Calculated properties

crystal, space group, theory, average layer spacing d_avg [Å]
Hf₂TiSe₆, C2/m, r2SCAN+D3(BJ), 6.148
In3GaTe4, Pm, r2SCAN+D3(BJ), 8.792
HfZrNbTe₆, Cm, PBE+D3(BJ), 6.541
Bi₄Sb₂STe₈, C2/m, r2SCAN+rVV10, 10.36